amorphous SiO2 with 4.1 OH per nm², reaction O-H* + Ru(EtCp)2 → O-Ru(EtCp)* + EtCpH (Ru(EtCp)2 = bis(ethylcyclopentadienyl)ruthenium) at a full inhibitor layer of butyl(dimethylamino)dimethylsilane (bound by SiMe2(nBu)(NMe2) + H* → SiC6H15* + C2H7N; 2.1 per nm²), less one molecule per cell,, 1.45 nm² cell, gas at 10 Pa by transition-state theory on ωB97M-V//r2SCAN+rVV10 (remark: not checked against measurements; an unconfirmed saddle; one patch of a glass that a learned potential made; the separated products may be too high; the slab has a lower form; with estimated vibrations) => base-10 logarithm of the per-site net rate in s⁻¹ at 150 °C, assuming no competing reactions -20.9, base-10 logarithm of the per-site net rate in s⁻¹ at 250 °C, assuming no competing reactions -16.6, base-10 logarithm of the per-site net rate in s⁻¹ at 350 °C, assuming no competing reactions -13.7
a-InGaZnO4 (cooling rate 270 K/ps), O atom (bonded to 1 In, 2 Ga and 1 Zn at 1.86 to 2.20 Å), quenched structure 7, no defects by HSE06 on r2SCAN geometries (remark: such values missed their lab check; a learned potential made the glass; the sign means little, as η is near 1) => oxygen-17 quadrupolar coupling C_Q 1.81 MHz
m-HfO2, Ta replacing Hf (Ta_Hf), charge -1, spin 1, about C1 symmetry, nucleus: O with 2 Hf at 2.00 to 2.07 Å and 1 Ta at 2.11 Å, 2.11 Å from the atom with the most spin by DFT-HSE06 => p-orbital spin population in the atom's PAW sphere 0.009 electrons
amorphous In-Ga oxide (In:Ga = 1:2), O atom (bonded to 2 In and 1 Ga; 3.11 Å from the defect) at an O vacancy holding one H (charge +1; as H on metal; the missing O was bonded to 4 In; nearest metals In at 2.1 Å, In at 2.2 Å, In at 2.3 Å, Ga at 3.3 Å and In at 3.6 Å) by LAK on r2SCAN geometries (remark: such values missed their lab check; a learned potential made the glass) => oxygen-17 quadrupolar coupling C_Q 5.51 MHz
a-Al2O3 slab with 7.2 surface OH per nm², reaction triazole* → triazole at a full inhibitor layer of 1,2,4-triazole (bound by triazole + OH* → C2H2N3* + H2O; 2.7 per nm²), 1.11 nm² of surface per supercell by optB88-vdW//r2SCAN+rVV10 (remark: r2SCAN+rVV10 missed its lab check on layers' densities and losses; one patch of a glass that a learned potential made; the slab has a lower form) => heat of reaction at the DFT energy level (ΔE), to adsorbed products 0.64 eV, energy change of reaction, with the gaseous product released from the surface 1.95 eV, desorption energy E_des of the gas-phase product 1.31 eV
CHCCH/Mo(321) by RPBE//rev-vdW-DF2 (remark: the same calculation in rev-vdW-DF2 missed its lab check) => formation energy relative to CH4(g) and H2(g) 3.13 eV
atomic H adsorbed on Al-terminated Al3Ta(110) by optB88-vdW//rev-vdW-DF2 (remark: the same calculation in rev-vdW-DF2 missed its lab check) => E_f [reference species: H2(g)] 0.05 eV
an isolated pair of neutral Zn and Sr atoms, lowest electronic state found, relative to the separate atoms by scalar-relativistic r2SCAN (remark: not checked against measurements) => potential energy of interaction with the atoms 1.2 Å apart 55.63 eV, potential energy of interaction with the atoms 1.3 Å apart 37.66 eV, potential energy of interaction with the atoms 1.4 Å apart 25.92 eV, potential energy of interaction with the atoms 1.5 Å apart 18.19 eV, potential energy of interaction with the atoms 1.6 Å apart 13.05 eV, potential energy of interaction with the atoms 1.8 Å apart 7.180 eV
Ga2O3 with an amorphous structure, Ga atom (bonded to 5 O; 3.69 Å from the defect) at interstitial H (charge +1; as a hydroxyl; nearest metals Ga at 2.3 Å, Ga at 2.3 Å, Ga at 2.8 Å, Ga at 2.8 Å and Ga at 3.2 Å) by HSE06 on r2SCAN geometries (remark: such values missed their lab check; a learned potential made the glass) => ⁷¹Ga quadrupole coupling constant (C_Q) 17.4 MHz
clean (111) surface of copper, trimethylaluminium adsorbed on a full inhibitor layer of butanethiol (bound by BuSH → C4H9S* + ½ H2; 6.1 per nm²), less one molecule per cell,, 1.48 nm² of surface per supercell by r2SCAN+rVV10 => shortest Al–S distance between the molecule and an inhibitor (Al in the molecule, S in the inhibitor) 2.54 angstrom, z(Al, precursor) − z(top heavy atom, undisturbed layer) -3.3 angstrom, net charge of the adsorbed molecule by Bader charge analysis 0.00 e
c-BAs, Cr replacing B (Cr_B), neutral defect with 3 unpaired electrons, concentration 1 × 10²⁰ cm⁻³ by r2SCAN + T-matrix and Boltzmann transport (remark: this method missed its lab check; leaves out scattering by the defect's spin or reorientation; rough, as an atom is too loosely held to be harmonic) => lattice thermal conductivity (T = 300 K, boundary mean free path Λb = 20 nm) 16.2 W/(m·K), lattice thermal conductivity (T = 300 K, boundary mean free path Λb = 100 nm) 36.0 W/(m·K), lattice thermal conductivity (T = 300 K, boundary mean free path Λb = 1000 nm) 54.5 W/(m·K)
aqueous half-reaction [RuF3(OH)2(H2O)]⁻ + H⁺ + e⁻ ⇌ [RuF3(OH)(H2O)2]⁻ by PBE0-D3(BJ)/SMD//B3LYP-D4 with no outer waters (remark: the same calculation in ωB97M-V/SMD missed its lab check; the method's mean absolute error on like measurements is 0.38 V) => standard redox potential (vs. SHE) 0.33 V
MoSi2 in #139, Ir replacing Mo (Ir_Mo) by LAK + defect scattering theory (remark: not checked against measurements; only the initial slope, as a whole at.% may add far less; may not be converged with the cell's size) => isotropic average of the dilute-limit defect resistivity per at.% 237 μΩ cm per at.%
V2N in #162, Co replacing vanadium (Co_V) by optB86b-vdW on r2SCAN geometries => Co site moment, m(Co) 0.0 μ_B
Si-I, Ge–vacancy pair (Ge_Si–V_Si), charge +1, spin 1/2, about Cs symmetry, nucleus: Si with 4 Si at 2.35 to 2.36 Å, 3.84 Å from the atom with the most spin, mean of 2 alike by DFT-HSE06 (remark: sensitive to the k-mesh; the isotropic part lacks core polarization) => isotropic ²⁹Si hyperfine parameter A_iso -27.0 MHz, ²⁹Si anisotropic hyperfine parameter b (with A∥ = a + 2b) -4.66 MHz
uncovered TiN(100) vs. amorphous Si3N4 functionalized with NH2 at 4.3/nm² and NH at 4.3/nm², initial uptake of TiCl4 after the inhibitor acetic acid (100 Pa; a layer with a one-molecule gap in each cell wherever it stays), at 10 Pa precursor by transition-state theory on r2SCAN+rVV10 (no better than guessing on published processes) (remark: this method missed its lab check on sticking probabilities; first steps on ideal surfaces, not a film's selectivity; one patch of a glass that a learned potential made; the limits are for a further step that takes 1 s or no time; the slab has a lower form; this approach missed its lab check on selectivity; uptake on TiN(100) is rough) => lower bound on log10 of the TiN(100):Si3N4 uptake-rate ratio at 250 °C -2.9, lower bound on log10 of the TiN(100):Si3N4 uptake-rate ratio at 350 °C -2.4, upper limit of log10 of the uptake rate on TiN(100) over that on Si3N4 at 250 °C 2.5, upper limit of log10 of the uptake rate on TiN(100) over that on Si3N4 at 350 °C 2.8